Calculated properties

Q: What does r2SCAN+rVV10 shifted to the HSE06 gap give for CsKSiOS₂ (space group #2)?
A: The photon energy hν at the 1 per micron onset of direct absorption is 4.89 eV, the computed blueshift of the absorption onset from the bandgap is 0.38 eV, the photon energy hν at the 10 per micron onset of direct absorption is 5.33 eV, the 589 nm absorption coefficient due to k-conserving transitions is 0.00 per μm and the theoretical maximum power conversion efficiency of a 0.5 μm thick solar cell from direct absorption is 0.0 %.